Compound; Theory; Remark; Result; experiment
MgTi₂O₅(001) (Cmcm)/AlSb(110) (F4̄3m); r2SCAN+rVV10; -; "work of separation W_sep 0.72 J m⁻²; closest atomic contact across the interface 1.76 angstrom; dipole potential step across the interface -0.93 eV"; -
NbGa₃(001) (I4/mmm)/MgGeAs₂(001) (I4̄2d) stack; r2SCAN+rVV10 with HSE06 band edges; this method failed a lab check: a barrier's change between two metals on one substrate; "electron Schottky barrier 1.07 eV; hole Schottky barrier 0.44 eV"; -
Nb₂O₅(100) (C2/c)/single-layer MoS₂; r2SCAN+rVV10; this method missed its lab check; "film material's bulk static relative permittivity normal to the interface 39.3; bulk electronic dielectric constant of the film material normal to the interface 5.78"; -
Sr₂TiO₄(001) (I4/mmm)/MoSe₂(0001) (P6₃/mmc); r2SCAN+rVV10; -; "work of separation W_sep 0.44 J m⁻²; closest atomic contact across the interface 3.23 angstrom; dipole potential step across the interface -0.67 eV"; -
Ni₅Ge₃(100) (C2)/ErAs(100) (Fm3̄m); r2SCAN+rVV10; -; "work of separation W_sep 1.96 J m⁻²; closest atomic contact across the interface 2.25 angstrom; contact potential 0.75 eV"; -
SrZrO₃(010) (Pnma) on top of CrN(100) (Fm3̄m); r2SCAN+rVV10 with HSE06 band edges; -; "E_v(film) - E_v(substrate) -2.97 eV; E_c(film) - E_c(substrate) 0.72 eV"; -
YF₃(010) (Pnma)/Te(101̄0) (P3₁21); r2SCAN+rVV10; -; "work of separation W_sep 0.22 J m⁻²; closest atomic contact across the interface 3.08 angstrom; dipole potential step across the interface 0.03 eV"; -
crystalline Ru₃Pb gate electrode on a-ZrO₂; r2SCAN with HSE06 band edges; "a learned potential made the glass; doubtful"; hole Schottky barrier 3.467 eV; -
CdSnP₂(110) (I4̄2d) on top of CuAlTe₂(110) (I4̄2d); r2SCAN+rVV10; not checked against measurements; "E_v(film) - E_v(substrate) -0.51 eV; E_c(film) - E_c(substrate) -1.24 eV"; -
Im-3m Fe(100) on F-43m HoNiSb(100); r2SCAN+rVV10; this method failed a lab check: work of separation; work of separation W_sep 2.63 J m⁻²; -
LuRh₂(110) (Fd3̄m)/HfSe₃(001) (P2₁/m); r2SCAN+rVV10; -; "closest atomic contact across the interface 2.54 angstrom; dipole potential step across the interface -0.70 eV"; -
β-Ga₂O₃(100)/Ti₃Ga interface; r2SCAN with HSE06 band edges; this method failed its lab check; "electron Schottky barrier 0.05 eV; hole Schottky barrier 4.13 eV"; -
Ge(111)/Nb₃Te interface; r2SCAN with HSE06 band edges; this method failed its lab check; "electron Schottky barrier 0.49 eV; hole Schottky barrier 0.16 eV"; -
CdSe(110) (F4̄3m) on top of InGaAs₂(112) (P4̄m2) [zincblende (110)], lattice match 2; r2SCAN+rVV10; not checked against measurements; "E_v(film) - E_v(substrate) -0.85 eV; E_c(film) - E_c(substrate) -0.16 eV"; -
diamond(110)/Ta₃B₄ interface; r²SCAN; -; interface energy 4.33 J m⁻²; -
β-Ga₂O₃(100)/NbB₂ interface; r2SCAN with HSE06 band edges; this method failed its lab check; "electron Schottky barrier 0.36 eV; hole Schottky barrier 3.83 eV"; -
HfO₂(101̄) (P2₁/c) on top of ZnO(101̄0) (P6₃mc); r2SCAN+rVV10 with HSE06 band edges; -; "E_v(film) - E_v(substrate) -0.21 eV; E_c(film) - E_c(substrate) 2.93 eV"; the interface of HfO2 with ZnO: conduction band offset 2.29 eV (HfO2's edge is the higher)
AlN–InₓGa₁₋ₓN (x = 0.25) heterointerface (substrate: GaN(0001)); HSE06 with spin–orbit coupling; this method failed a lab check: barrier for holes; E_v(first layer) - E_v(second layer) -0.764 eV; -
α-Ga₂O₃(112̄0)/RuAl interface; r²SCAN; -; interface energy -2.16 J m⁻²; -
amorphous Mg2Nd2O5 on GaAs; r2SCAN with hybrid band edges; "a learned potential made the glass; this method failed its lab check; 4f levels left out"; "conduction band offset (barrier for electrons) 1.772 eV; valence band offset (barrier for holes) 2.231 eV"; -
Sn(100) (I4₁/amd)/BaAu₂P₄(011) (Fddd) stack; r2SCAN+rVV10 with HSE06 band edges; this method failed a lab check: a barrier's change between two metals on one substrate; "electron Schottky barrier 0.57 eV; hole Schottky barrier 0.20 eV"; -
FePd(101) (P4/mmm)/PdF₄(010) (Fdd2); r2SCAN+rVV10; -; closest atomic contact across the interface 1.94 angstrom; -
Pt3Zn on amorphous SiO2; r2SCAN with HSE06 band edges; "a learned potential made the glass; doubtful"; hole Schottky barrier 4.537 eV; -
a-SiO₂/largely crystalline HfO₂ stack with a dipole layer of 50% Ga/50% Sc oxide; r²SCAN; a learned potential made the glass; "threshold voltage shift -0.052 V; extra thickness 2.084 angstrom; formation energy per cation from the crystalline oxide 0.263 eV"; -
W(110) (Im3̄m)/CuInSe₂(101) (I4̄2d); r2SCAN+rVV10; -; "closest atomic contact across the interface 2.48 angstrom; dipole potential step across the interface 0.02 eV"; -
Pm-3m AuZn(110) on P3121 GeO2(10-10); r2SCAN+rVV10; -; closest atomic contact across the interface 1.94 angstrom; -
LaMg(111) (Pm3̄m)/BaMg₂Sb₂(0001) (P3̄m1); r2SCAN+rVV10; -; "closest atomic contact across the interface 2.97 angstrom; dipole potential step across the interface -0.80 eV"; -
SiGe(100)/Na interface; r2SCAN with HSE06 band edges; -; "electron Schottky barrier 0.86 eV; hole Schottky barrier 0.17 eV"; -
V₃Ge(100) (Pm3̄n)/GeO₂(101̄1) (P3₁21); r2SCAN+rVV10; this method failed a lab check: work of separation; work of separation W_sep 2.68 J m⁻²; -
Si(110)/FeZn₁₃ interface; r²SCAN; -; interface energy 1.14 J m⁻²; -
Ta₂N(101̄0) (P3̄1m)/AlInN₂(010) (Pmc2₁) [wurtzite (10-10)]; r2SCAN+rVV10; this method failed a lab check: work of separation; work of separation W_sep 3.18 J m⁻²; -
monolayer GeSe on TiTe2; r2SCAN+rVV10; -; "unrelaxed W_sep 0.331 J m⁻²; vertical separation d_z at the interface 3.413 angstrom; contact work function 5.008 eV; change in E_vac after adding the 2D layer -0.091 eV"; -